{"compound": "cubic gallium monoarsenide", "system": "zirconium at the gallium position (Zr_Ga), charge +1", "method": "DFT-r2SCAN", "remark": "such values missed their lab check; one k-point can split like atoms by about 0.3 eV", "initial-state As 3d binding-energy shift from the perfect crystal (mean over 4 atoms 2.6 Å from the defect's centre) [eV]": 0.06, "initial-state As 3d binding-energy shift from the perfect crystal (one atom 4.7 Å from the defect's centre) [eV]": 0.22}